DFT results

rhombohedral HfMo2Fe9 (R-3m) | r2SCAN + spin-orbit coupling | μ_orb of Hf (spins ∥ c): -0.033 μ_B | μ_orb of Mo (spins ∥ c): 0.005 μ_B | Hf orbital magnetic moment (spin quantization axis along a): -0.032 μ_B | Mo orbital magnetic moment (spin quantization axis along a): 0.007 μ_B
CoAuSb2 (P-3m1) | r2SCAN + spin-orbit coupling | μ_orb of Co (spins ∥ c): 0.028 μ_B | Co orbital magnetic moment (spin quantization axis along a): 0.041 μ_B